First-principles data

HSE06 hybrid DFT predicts that rhombohedral ZrBr2 (zirconium dibromide) (R3m, no. 160) has a computed layer band gap of 1.35 eV.